{"formula": "Y2Te2Se", "case": "2D sheet", "xc": "revPBE+D3(BJ)-ATM", "ΔEf [eV per atom]": -1.42}
{"formula": "Ni2PtRuSi2Ge2", "sg": "Pm", "case": "superlattice with 1/1 periodicity", "xc": "LDA", "remark": "doubtful: it includes the strain energy of another functional's geometry", "ΔEf [eV per atom]": -0.49}
{"formula": "ZnMgCd2S2Se2", "sg": "P3m1", "case": "superlattice with 1/1 periodicity", "xc": "MACE-MPA-0 (machine-learned potential)", "ΔEf [eV per atom]": -0.83}
{"formula": "AlIn2As3", "sg": "P3m1", "xc": "PBEsol", "ΔEf [eV per atom]": -0.26}
{"formula": "ordered ZnTe0.5S0.5", "sg": "Cm", "xc": "BLYP", "remark": "doubtful: it includes the strain energy of another functional's geometry", "ΔEf [eV per atom]": -0.61}
{"formula": "SnAgNi2", "sg": "Fm-3m", "xc": "r2SCAN", "remark": "doubtful: it includes the strain energy of another functional's geometry", "ΔEf [eV per atom]": 0.02}
{"formula": "NbTaCN", "sg": "Pm", "xc": "revPBE", "remark": "doubtful: it includes the strain energy of another functional's geometry", "ΔEf [eV per atom]": -0.63}
{"formula": "wurtzite AlAs", "experiment": "AlAs (F-43m): formation enthalpy = -27.8 kcal/mol (298 K)", "xc": "PBE+D3(BJ)", "ΔEf [eV per atom]": -0.41}
{"formula": "Pb2HfZrO6", "sg": "P4mm", "case": "1 + 1 superlattice", "xc": "SevenNet-l3i5+D3(BJ) (machine-learned potential)", "ΔEf [eV per atom]": -2.55}
{"formula": "SnKSb", "sg": "P6_3mc", "xc": "TPSS", "ΔEf [eV per atom]": -0.36}
{"formula": "AgCuLi2F4", "sg": "P-3m1", "case": "superlattice with 2/2 periodicity", "xc": "PET-MAD-S 1.6 (machine-learned potential)", "ΔEf [eV per atom]": -2.13}
{"formula": "GaAlPt2Hf4", "sg": "Pmmm", "case": "superlattice with 1/1 periodicity", "xc": "LDA", "remark": "doubtful: it includes the strain energy of another functional's geometry", "ΔEf [eV per atom]": -0.66}
{"formula": "HgCdSSe", "sg": "R3m", "xc": "PET-OMat-S (machine-learned potential)", "ΔEf [eV per atom]": -0.38}
{"formula": "InLi2Sb", "sg": "P4/mmm", "xc": "PET-OMAD-S (machine-learned potential)", "ΔEf [eV per atom]": -0.36}
{"formula": "SnNiCuAg", "sg": "Pm", "case": "superlattice with 4/4 periodicity", "xc": "MACE-MPA-0 (machine-learned potential)", "ΔEf [eV per atom]": 0.03}
{"formula": "WTiTa2C2N2", "sg": "P3m1", "case": "superlattice with 1/1 periodicity", "xc": "PBE", "ΔEf [eV per atom]": -0.59}
{"formula": "AuIrNb6", "sg": "P-4m2", "case": "superlattice with 2/2 periodicity", "xc": "SCAN", "remark": "doubtful: it includes the strain energy of another functional's geometry", "ΔEf [eV per atom]": -0.41}
{"formula": "MgCdSi2P4", "sg": "I-4", "xc": "WC", "remark": "doubtful: it includes the strain energy of another functional's geometry", "ΔEf [eV per atom]": -0.32}
{"formula": "NiCoSi4", "sg": "P4/mmm", "xc": "PBE", "ΔEf [eV per atom]": -0.45}
{"formula": "MoHfCN", "sg": "P-3m1", "case": "superlattice with 4/4 periodicity", "xc": "LDA", "remark": "doubtful: it includes the strain energy of another functional's geometry", "ΔEf [eV per atom]": -0.66}
{"formula": "Ti2ZrHfN4", "sg": "P2/m", "case": "superlattice with 2/2 periodicity", "xc": "LDA", "ΔEf [eV per atom]": -2.12}
{"formula": "half-Heusler BiPtGd", "xc": "r2SCAN", "remark": "doubtful: it includes the strain energy of another functional's geometry", "ΔEf [eV per atom]": -1.12}
{"formula": "CrNbTiN3", "sg": "P-3m1", "xc": "PET-OMat-S (machine-learned potential)", "ΔEf [eV per atom]": -1.05}
{"formula": "LaLuO3", "sg": "P3m1", "xc": "WC", "remark": "doubtful: it includes the strain energy of another functional's geometry", "ΔEf [eV per atom]": -3.53}